Computed values

Q: What does PBE give for BaCd2P2 (P-3m1) (+1.6% biaxial strain in the (0001) plane, other dimensions held)?
A: The hole conductivity effective mass (directional harmonic mean) is 0.154 mₑ, the strain energy Es is 4.927 meV/atom and the average of the two in-plane principal stresses (tension taken as positive) is 1.859 GPa.

Q: What does PBEsol+D3(BJ) give for Ag2AlInTe4 (I-4)?
A: The hole conductivity effective mass (directional harmonic mean) is 0.175 mₑ.

Q: What does PBE give for YScInN3 (Cmmm, No. 65) (remark: doubtful)?
A: The hole conductivity effective mass (directional harmonic mean) is 0.250 mₑ.

Q: What does GLLB-SC give for BaPbSn2O6 (P4/mmm) (+1% uniaxial strain along [001]) (remark: doubtful)?
A: The hole conductivity effective mass (directional harmonic mean) is 1.598 mₑ.

Q: What does MS2 give for ScSbSe2Te (R3m, No. 160)?
A: The hole conductivity effective mass (directional harmonic mean) is 0.689 mₑ.

Task: estimate the r²SCAN result for Cs2AgInBr3Cl3 (Cmcm, No. 63).
Answer: hole conductivity effective mass (directional harmonic mean) 0.670 mₑ and relative energy vs. Fmm2 ordering 17.99 meV/atom

Task: estimate the r²SCAN result for β-NaS.
Answer: hole conductivity effective mass (directional harmonic mean) 1.021 mₑ

Q: What does PBEsol give for NaGaSe2 (I4/mcm)?
A: The hole conductivity effective mass (directional harmonic mean) is 0.583 mₑ, the Voigt–Reuss–Hill shear modulus is 14.94 GPa, the VRH-averaged elastic modulus E is 38.71 GPa, the c11 is 41.25 GPa and the c12 is 30.03 GPa.

Q: What does LDA give for Ge3Si3N8 (P-6, No. 174) (remark: doubtful)?
A: The hole conductivity effective mass (directional harmonic mean) is 4.737 mₑ.

Q: What does r²SCAN give for α-ZrNCl (Pmmn) (remark: doubtful)?
A: The hole conductivity effective mass (directional harmonic mean) is 0.692 mₑ.

Experimentally, unstrained NaMnBi (PbFCl type, P4/nmm) has an ordered moment of 4.58 μB (for Mn, extrapolated to 0 K).
Q: What does LDA give for NaMnBi (P4/nmm, No. 129) (+1.5% biaxial strain in the (110) plane)?
A: The hole conductivity effective mass (directional harmonic mean) is 0.231 mₑ and the maximum local spin moment is 3.733 μB.

Q: What does PBE+D3(BJ) give for Al3PAs2 (P3m1, No. 156)?
A: The hole conductivity effective mass (directional harmonic mean) is 0.278 mₑ, the Voigt–Reuss–Hill shear modulus is 42.41 GPa, the VRH-averaged elastic modulus E is 107.7 GPa, the c11 is 143.2 GPa and the c12 is 50.04 GPa.

Task: estimate the PBEsol result for Cs2O6BrCl (Cm, No. 8).
Answer: hole conductivity effective mass (directional harmonic mean) 2.529 mₑ

Task: estimate the PBE result for BaSrPbSnO6 (I-4, No. 82) (remark: doubtful).
Answer: hole conductivity effective mass (directional harmonic mean) 2.951 mₑ

Task: estimate the PBEsol result for BaNb2Bi2O11 (R-3m, No. 166) (remark: doubtful).
Answer: hole conductivity effective mass (directional harmonic mean) 4.648 mₑ

Q: What does PBE give for In3Ga3Al2N8 (Cm)?
A: The hole conductivity effective mass (directional harmonic mean) is 0.398 mₑ.

Q: What does LAK give for Ba2AlTaO6 (P4/mmm, No. 123)?
A: The hole conductivity effective mass (directional harmonic mean) is 1.490 mₑ.

Task: estimate the PBE result for Zn2HfSnN4 (Pc, No. 7) (-0.75% uniaxial strain along [010]) (remark: doubtful).
Answer: hole conductivity effective mass (directional harmonic mean) 0.496 mₑ

Q: What does LDA (VWN) give for MgAl2SiO6 (P-3m1) (-1.5% biaxial strain in the (0001) plane)?
A: The hole conductivity effective mass (directional harmonic mean) is 1.229 mₑ.

Task: estimate the mBJ result for akimotoite (MgSiO3) (R-3, No. 148) (-3% biaxial strain in the (0001) plane) (remark: doubtful).
Answer: hole conductivity effective mass (directional harmonic mean) 3.528 mₑ

Task: estimate the rVV10 result for ScSnGeSbSe5 (P3m1, No. 156) (+2% biaxial strain in the (0001) plane).
Answer: hole conductivity effective mass (directional harmonic mean) 0.440 mₑ, strain energy Es 5.727 meV/atom and average of the two in-plane principal stresses (tension taken as positive) 1.710 GPa

Q: What does r²SCAN give for Cs2HgF4 (I4/mmm, No. 139) (at 2 GPa)?
A: The hole conductivity effective mass (directional harmonic mean) is 0.835 mₑ.

Task: estimate the PBEsol result for Sn3Ge3N8 (Imm2, No. 44).
Answer: hole conductivity effective mass (directional harmonic mean) 0.749 mₑ, Voigt–Reuss–Hill shear modulus 116.0 GPa, VRH-averaged elastic modulus E 290.6 GPa, polycrystalline Poisson's ratio ν (Hill average) 0.252 and Vickers hardness predicted by an empirical model 17.52 GPa

Task: estimate the r²SCAN result for SrGeTeS6 (P312).
Answer: hole conductivity effective mass (directional harmonic mean) 1.791 mₑ

Task: estimate the r²SCAN result for LaScAl2O6 (I-42m).
Answer: hole conductivity effective mass (directional harmonic mean) 1.073 mₑ

Q: What does rev-vdW-DF2 give for Ga3AlAs4 (I-42m, No. 121) (+3% uniaxial strain along [100], other dimensions held)?
A: The hole conductivity effective mass (directional harmonic mean) is 0.070 mₑ.

Q: What does PBEsol give for LuGa2AlS6 (R3, No. 146)?
A: The hole conductivity effective mass (directional harmonic mean) is 0.894 mₑ.

Q: What does SCAN give for Zn4HfSnO8 (P2/m)?
A: The hole conductivity effective mass (directional harmonic mean) is 1.080 mₑ.

Task: estimate the PBE+D3(BJ) result for GaAlAsSb (R3m, No. 160).
Answer: hole conductivity effective mass (directional harmonic mean) 0.116 mₑ

Q: What does vdW-DF-C09 give for ScLaO3 (R3c, No. 161) (remark: doubtful)?
A: The hole conductivity effective mass (directional harmonic mean) is 0.812 mₑ.

In the lab, unstrained ZnSe (phase not stated) shows a hole mass of 0.6 m_e (300 K, zincblende and wurtzite not distinguished).
Q: What does r²SCAN give for 6H-ZnSe (P63mc) (+1.5% uniaxial strain along [1-100])?
A: The hole conductivity effective mass (directional harmonic mean) is 0.306 mₑ.

Task: estimate the PBEsol result for KAgCl2 (P-3m1, No. 164) (on the lattice of RbAgCl2).
Answer: hole conductivity effective mass (directional harmonic mean) 1.498 mₑ